HSE run on B2CS (I-42d), (110) slab, slab thickness = 7.3 Å finished: surface energy = 1.84 J/m2
r2SCAN+rVV10 run on MoTiB4 (P6/mmm), carbon on the boron site, 1/16 substitution finished: density of states within about 0.4 eV of the Fermi level = 0.355 states/eV per atom
rVV10 run on ZnLiCl3 (Cmc21), atomically thin sheet, 3-layer finished: electron affinity = 3.78 eV
AM05 run on Ta5Ru, (010) film, about 14 Å thick ({110} on the underlying cubic axes), with Hf for the outermost Ta finished: density of states within about 0.2 eV of the Fermi level = 1.187 states/eV per atom
MACE-MPA-0 (machine-learned potential) run on Sc4FeZn3 (P4/mmm) finished: shear modulus (Hill average) = 41.60 GPa, Young's modulus (Hill average) = 104.6 GPa, elastic constant C11 = 117.9 GPa, elastic constant C12 = 43.86 GPa, elastic constant C13 = 56.02 GPa, elastic constant C33 = 100.1 GPa
MACE-MPA-0 (machine-learned potential) run on Au6Zr2Sc (C2/m) finished: volume = 19.2 Å³/atom
r²SCAN run on HgCd4Se2Te3 (R3m) finished: hole mass (harmonic mean over directions) = 0.139 m_e
GGA-PBEsol run on TaWMo4 (Cmmm), (100) surface, 8.9 Å film finished: surface energy = 3.17 J/m2
rev-vdW-DF2 run on WTa2Se2Te4 (P3m1) finished: density of states within about 0.4 eV of the Fermi level = 0.579 states/eV per atom
HSEsol run on Ag2Pd9Sc (P4/mmm), copper on the silver site, 1/8 substitution finished: density of states within about 0.4 eV of the Fermi level = 0.610 states/eV per atom
HSE06+BSE run on CaH4O2BrCl (Cm) finished: binding energy of the lowest direct exciton = 1.173 eV, energy of the lowest bright exciton = 5.240 eV, onset of strong absorption (10 per μm) = 5.109 eV, reflectance at 589 nm = 7.028 %, refractive index at 589 nm = 1.722
GGA-PBEsol run on double perovskite MnCoY2O6 finished: density of states within about 0.4 eV of the Fermi level = 0.428 states/eV per atom, spin polarisation near the Fermi level = -65.23 %, largest spin moment on one atom = 2.592 μB
HISS run on Zn2Mg2Se3Te (Cm), (010) slab, slab thickness = 6.3 Å finished: ionization potential = 6.59 eV
PET-MAD-S 1.6 (machine-learned potential) run on Sr2ZnSb2 (Cmc21) finished: formation energy = -1.02 eV/atom
r2SCAN+D3(BJ) run on BiSe2 (P-1), tin on the bismuth site, 1/12 substitution finished: theoretical widest gap near the Fermi level = 0.319 eV, theoretical gap between filled and empty levels = 0.000 eV
HSE run on MnIrSn (F-43m) finished: magnetic moment = 1.40 μB/atom